DFT results

compound & system & functional & remark & result \\
\hline
low-density amorphous InGaZnO$_{4}$ (5.53 g/cm³) & O atom (bonded to 2 In and 2 Zn; 3.18 Å from the defect) at interstitial H (charge +1; as a hydroxyl; nearest metals In at 2.6 Å, Zn at 2.7 Å, In at 2.8 Å, Ga at 3.0 Å and In at 3.1 Å) & r2SCAN & such values missed their lab check; a learned potential made the glass & NQCC C_Q for ¹⁷O 1.41 MHz; EFG tensor asymmetry 0.54 \\
a-In–Ga–Zn–O with cation ratio In:Ga:Zn = 2:1:2 & O atom (bonded to 2 In and 1 Ga; 3.12 Å from the defect) at an O vacancy (charge 0; the missing O was bonded to 3 In and 1 Ga; nearest metals Ga at 1.6 Å, In at 1.9 Å, In at 2.4 Å, In at 2.4 Å and Ga at 3.5 Å) & HSE06 on r²SCAN geometries & such values missed their lab check; a learned potential made the glass & NQCC C_Q for ¹⁷O 6.05 MHz \\
In-Ga-O in the amorphous phase (In:Ga at. ratio 1:1) & O atom (bonded to 2 In and 2 Ga at 1.88 to 2.40 Å), pristine, quenched model 4 & r2SCAN & such values missed their lab check; a learned potential made the glass & NQCC C_Q for ¹⁷O -2.09 MHz; EFG tensor asymmetry 0.26 \\
a-In–Ga–Zn–O with cation ratio In:Ga:Zn = 1:3:6 & O atom (neighbours Ga at 1.83 Å (which has 4 O), Zn at 2.05 Å (4 O), Zn at 2.20 Å (4 O), In at 2.24 Å (5 O); 3.28 Å from the defect) at an O vacancy (charge +2; the missing O was bonded to 1 Ga and 3 Zn; nearest metals Zn at 2.1 Å, Zn at 2.4 Å, Ga at 2.5 Å, Ga at 2.9 Å and Zn at 3.2 Å) & LAK on r²SCAN geometries & such values missed their lab check; a learned potential made the glass; the structure isn't a minimum in HSE06; includes a lasting rearrangement of the glass & NQCC C_Q for ¹⁷O -2.36 MHz; EFG tensor asymmetry 0.76 \\